Simulation summary

Ag5AuSn2 [Amm2] by DFT (PBEsol) (remark: doubtful: the cell and its end members may not have kept one structure) => ΔE_mix vs. Cmcm Au3Sn and Cmcm Ag3Sn -7.757 meV/atom